{"formula": "NiGeTeO6", "sg": "P-31c", "case": "neutral Ni vacancy, Ni-rich", "xc": "r²SCAN+U", "E_form [eV]": 6.80}
{"formula": "Sc3GeN2", "sg": "P63/mmc, #194", "case": "neutral N monovacancy (V_N), under nitrogen-rich conditions", "xc": "r²SCAN", "E_form [eV]": 5.02}
{"formula": "Ca2Cu2Ag", "sg": "Cmmm, #65", "case": "neutral Cu monovacancy (V_Cu), under copper-rich conditions", "xc": "r²SCAN", "E_form [eV]": 0.41}
{"formula": "CaPdIn2", "sg": "Cmcm", "case": "neutral Ca vacancy, Ca-rich", "xc": "r²SCAN", "E_form [eV]": 2.44}